Calculated properties

Crystal	Space group	System	Functional	Remark	Result
cuprous oxide	Pn-3m	N_O defect	hybrid DFT (HSE06)	shallow levels aren't counted	highest stable charge 1 e; lowest stable charge -1 e
gallium nitride	-	Fe_Ga–Sc_Ga pair	hybrid DFT (HSE06)	shallow levels aren't counted	highest stable charge 1 e; lowest stable charge -1 e
wurtzite AlN	P63mc	Ti on Al's site next to Zn on Al's site	hybrid DFT (HSE06)	shallow levels aren't counted	highest stable charge 1 e; lowest stable charge -1 e
bixbyite In2O3	Ia-3	Ga on In's site next to a vacancy of In	hybrid DFT (HSE06)	Ga_In–v_In(+2) can rearrange into a lower defect; the host may rearrange around Ga_In–v_In(+2); shallow levels aren't counted	highest stable charge 2 e
theta-alumina	C2/m	Ga_Al–Si_Al pair	hybrid DFT (HSE06)	shallow levels aren't counted	highest stable charge 1 e; lowest stable charge -1 e
4H-silicon carbide	-	Al_Si–Sc_Si pair	hybrid DFT (HSE06)	shallow levels aren't counted	highest stable charge 0 e; lowest stable charge -2 e
tetragonal germanium dioxide	-	As_Ge–Si_Ge pair	hybrid DFT (HSE06)	shallow levels aren't counted	highest stable charge 1 e; lowest stable charge -1 e
alpha-quartz silica	-	Hf_Si–S_O pair	hybrid DFT (HSE06)	Hf_Si–S_O(+3) may not be converged; shallow levels aren't counted	highest stable charge 3 e